Computed values

According to r2SCAN with HSE06 band edges, a lanthanum-on-tantalum antisite defect in LaTa3O9 (space group Pnma) (8d (0.22, 0.0, 0.28), at the defect's most favourable chemical potentials) has a formation energy with Fermi level in mid gap of 2.61 eV.
According to r2SCAN with HSE06 band edges, a magnesium self-interstitial in forsterite (Mg2SiO4) (space group Pnma) (under the most favorable growth conditions for the defect) (remark: further charges may be stable) has a formation energy with Fermi level in mid gap of 1.25 eV.
According to r2SCAN+rVV10 with HSE06 band edges, chlorine replacing selenium in Hg2P2Se6 (space group C2/c) (Wyckoff site 8f, x = 0.21, y = 0.11, z = 0.16, optimal growth conditions for forming this defect) has a formation energy with Fermi level in mid gap of 0.58 eV.
At the r2SCAN+rVV10 with HSE06 band edges level, nitrogen replacing selenium in tetradymite-type Sb2Te2Se (under the most favorable growth conditions for the defect) shows a formation energy with Fermi level in mid gap of 2.72 eV.
At the r2SCAN with HSE06 band edges level, chlorine replacing sulfur in YCuS2 (space group Pnma) (4c site (0.3, 0.25, 0.26), most favorable growth conditions for this defect) (remark: further charges may be stable) shows a formation energy with Fermi level in mid gap of 0.79 eV.
At the r2SCAN with HSE06 band edges level, lithium replacing calcium in orthorhombic Ca2Si (4c site (0.15, 0.25, 0.58), most favorable growth conditions for this defect) shows a formation energy with Fermi level in mid gap of 0.32 eV.
According to r2SCAN+rVV10 with HSE06 band edges, an indium-on-gallium antisite defect in BiIn2GaS6 (space group P2_1/m) (under the most favorable growth conditions for the defect) (remark: further charges may be stable) has a formation energy with Fermi level in mid gap of 0.04 eV.
At the r2SCAN with HSE06 band edges level, nitrogen replacing oxygen in Lu2Si2O7 (space group C2/m) (2c site (0, 0, 0.5), most favorable growth conditions for this defect) shows a formation energy with Fermi level in mid gap of 1.82 eV.
At the r2SCAN with HSE06 band edges level, neodymium replacing barium in BaMgAsF (space group P4/nmm) (under the most favorable growth conditions for the defect) (remark: further charges may be stable) shows a formation energy with Fermi level in mid gap of 0.25 eV.
According to r2SCAN with HSE06 band edges, nitrogen replacing selenium in Zn2SeS (space group P3m1) (under the most favorable growth conditions for the defect) has a formation energy with Fermi level in mid gap of 1.42 eV.
At the r2SCAN with HSE06 band edges level, aluminum replacing germanium in Cu2CdGeSe3S (space group Cm) (under the most favorable growth conditions for the defect) shows a formation energy with Fermi level in mid gap of 0.69 eV.
According to r2SCAN+rVV10 with HSE06 band edges, hydrogen at an interstitial site in monoclinic SiAs (space group C2/m) (under the most favorable growth conditions for the defect) has a formation energy with Fermi level in mid gap of 1.71 eV.
According to r2SCAN+rVV10 with HSE06 band edges, magnesium replacing copper in stannite-type Cu2CdSiTe4 (under the most favorable growth conditions for the defect) has a formation energy with Fermi level in mid gap of 0.81 eV.
At the r2SCAN+rVV10 with HSE06 band edges level, Cl vacancy in C8H6Cl2O4 (space group Pnma) (in equilibrium with the phases into which the crystal would decompose) (remark: further charges may be stable) shows a formation energy with Fermi level in mid gap of 2.13 eV.
At the r2SCAN+rVV10 with HSE06 band edges level, zirconium replacing lanthanum in La3Cu3Bi4 (space group I-43d) (under the most favorable growth conditions for the defect) shows a formation energy with Fermi level in mid gap of 1.13 eV.
According to r2SCAN with HSE06 band edges, Al vacancy in calcium ferrite-type MgAl2O4 (space group Pnma) (site 4c at 0.06 0.25 0.38, in the growth that favours it most) (remark: further charges may be stable) has a formation energy with Fermi level in mid gap of -0.56 eV.